Simulation summary

## In2AlAsSe3 [Cm]
r2SCAN+rVV10 results
b-axis electron effective mass: 0.13 m₀
electron effective mass along a direction 4° from the reciprocal axis c*: 0.14 m₀
me* at 4° from a: 0.22 m₀

## trigonal SrCl2·6H2O [P321, trigonal]
HSE06 results
theoretical bandgap: 6.50 eV

## monoclinic RbGeI2Br [Cm, monoclinic]
r2SCAN+rVV10 results
size of the Ge NMR quadrupolar coupling CQ: 9.74 MHz
highest ν_NQR(Ge): 1.62 MHz
I-site Vzz: 43.5 ×10²¹ V/m²
asymmetry parameter η of the I EFG tensor: 0.02
size of the I NMR quadrupolar coupling CQ: 724 MHz
highest ν_NQR(I): 217 MHz

## LaNi8Si3 [C2/c]
r2SCAN results
density of states at the Fermi level: 0.65 per eV per atom

## triclinic C22H28Cd2Cl2N4O6 [P-1, triclinic]
r2SCAN+rVV10 results
electron effective mass for density of states calculations: 4.1 m₀
300 K effective density of conduction-band states NC: 2.1e+20 cm^-3
splitting between the lowest and second-lowest conduction bands: 0.31 eV
effective mass of holes: 32 m₀
density-of-states mass md* for holes: 14 m₀
valence band effective density of states Nv at 300 K: 1.3e+21 cm^-3

## Pd7GaAs2 [I4/mmm]
r2SCAN results
reflectivity (450 nm): 54 %
reflectivity (550 nm): 61 %
reflectivity (633 nm): 64 %
reflectivity (650 nm): 64 %

## BiVSe2 [C2]
r2SCAN results
slope of ln(magnetic moment) vs. ln(volume): 0.48
bulk modulus: 61.3 GPa

## tetragonal Cu9Ga2Al [P4/mmm, tetragonal]
r2SCAN results
shear modulus G: 45.7 GPa
Young's modulus: 125 GPa
transverse contraction ratio: 0.36
ρ: 8.44 g cm⁻³
bulk modulus: 150 GPa
universal elastic anisotropy index: 4.3

## hexagonal Ba3NiIr2O9 [P63/mmc, hexagonal], Ir-193 Moessbauer spectrometry
r2SCAN results
isomer shift at Ir nuclei with respect to a metallic Ir absorber: -0.22 mm/s

## hexagonal La3CuAg2In3 [P-62m, hexagonal]
r2SCAN results
ratio of absorption cross-section to particle volume for a small sphere suspended in water at wavelengths of 400 to 700 nm: 19 μm²/μm³
ratio of absorption cross-section to particle volume for a small sphere suspended in water at wavelengths of 700 to 1350 nm: 4.9 μm²/μm³

## Cs2Cu3CrF12 [R-3m]
r2SCAN+U results
average Cs Bader charge: 0.95 e
average Cu Bader charge: 1.46 e
average Cr Bader charge: 2.32 e
average F Bader charge: -0.72 e

## orthorhombic V3FeN [Cmcm, orthorhombic]
r2SCAN results
magnetic moment per atom: 0.00 μB/atom

## orthorhombic Mg3Ag3In2 [Pmmn, orthorhombic]
r2SCAN results
worst-axis resistivity scaling figure of merit ρ0 × λ: 21.3 ×10⁻¹⁶ Ω m²

## tetragonal Cu4Al [I4/m, tetragonal]
r2SCAN results
average Cu Bader charge: -0.41 e
average Al Bader charge: 1.65 e

## MgZnPdO4 [Imma]
r2SCAN results
Mg-site Vzz: 1.56 ×10²¹ V/m²
asymmetry parameter η of the Mg EFG tensor: 0.15
size of the Mg NMR quadrupolar coupling CQ: 7.51 MHz
highest ν_NQR(Mg): 2.24 MHz
Zn-site Vzz: -5.31 ×10²¹ V/m²
asymmetry parameter η of the Zn EFG tensor: 0.37

## orthorhombic Hf3PdN [Cmcm, orthorhombic]
r2SCAN results
average Hf Bader charge: 1.41 e
average Pd Bader charge: -2.20 e
average N Bader charge: -2.02 e

## orthorhombic Pr3NS3 [Pnma, orthorhombic]
r2SCAN shifted to the HSE06 gap results
zero-frequency electronic refractive index: 2.55
optical permittivity ε_opt: 6.51
589 nm refractive index: 2.75
long-wavelength refractive-index anisotropy: 0.015
birefringence value (Δn) at λ = 589 nm: 0.013
absorption threshold for vertical transitions at α = 1 μm⁻¹: 2.60 eV

## CaCuSi [I41md]
r2SCAN results
daylight transmittance of a 10 nm film: 37 %
energy width ΔE of the hyperbolic window: 0.00 eV
avg. Im ε_inter for λ from 800 to 2500 nm: 15

## monoclinic Sr2FeMoO6 [P21/c, monoclinic]
r2SCAN+U results
hole effective mass mh* normal to the (001) plane: 1.0 m₀
b-axis hole mass mh,b: 3.6 m₀
mh* along a: 6.0 m₀

## Hg3(AsO4)2 [P21/c]
r2SCAN+SOC results
valence-band spin splitting Δv: 0.00 meV
linear-in-k valence-band spin-splitting parameter: 0.00 eV Å
conduction-band spin splitting: 0.00 meV
conduction band spin splitting parameter αc: 0.00 eV Å

## Au6Zn5 [Immm]
r2SCAN results
formation energy from the elements: -0.20 eV per atom

## orthorhombic MnAl2Ge [Cmcm, orthorhombic]
r2SCAN results
elastic modulus c44: 45.3 GPa
elastic modulus c55: 94.5 GPa
elastic modulus c66: 80.4 GPa

## hexagonal LaNi2Pd3 [P6/mmm, hexagonal]
r2SCAN results
mean Ni spin magnetic moment including the spin polarization it induces: 0.66 μB

## monoclinic Li3Ce2PuS6 [C2/m, monoclinic]
r2SCAN results
effective mass of electrons at an angle of 4° to the normal of the (100) plane: 14 m₀
b-axis electron effective mass: 23 m₀
electron mass 4° off the c-axis: 29 m₀

## Ca2MgPd5Ga2 [P4/mbm]
r2SCAN results
average Ca Bader charge: 1.38 e
average Mg Bader charge: 1.54 e
average Pd Bader charge: -0.96 e
average Ga Bader charge: 0.24 e

## monoclinic Au4SnSb2 [C2/c, monoclinic]
r2SCAN results
Bader volume averaged over Au sites: 22.0 Å^3
Bader volume averaged over Sn sites: 19.5 Å^3
Bader volume averaged over Sb sites: 23.9 Å^3

## orthorhombic Ca5TiN4F2 [Amm2, orthorhombic]
r2SCAN results
electron effective mass: 0.72 m₀

## Ta4V9 [R-3m]
r2SCAN results
slope of ln(magnetic moment) vs. ln(volume): 7.15
bulk modulus: 195 GPa

## Sc8Ag2In [C2/m]
r2SCAN results
Bader volume averaged over Sc sites: 16.6 Å^3
Bader volume averaged over Ag sites: 36.0 Å^3
Bader volume averaged over In sites: 43.2 Å^3

## BaFeSn2F8 [P-1]
r2SCAN+U results
Bader volume averaged over Ba sites: 25.0 Å^3
Bader volume averaged over Fe sites: 10.5 Å^3
Bader volume averaged over Sn sites: 21.1 Å^3
Bader volume averaged over F sites: 14.7 Å^3

## monoclinic K6AlSb3 [P21/m, monoclinic]
r2SCAN+rVV10 results
occupied Sb 5p band center relative to the valence band maximum: -1.18 eV

## Zr5C4N [Immm]
r2SCAN results
reflectivity (450 nm): 38 %
reflectivity (550 nm): 38 %
reflectivity (633 nm): 39 %
reflectivity (650 nm): 39 %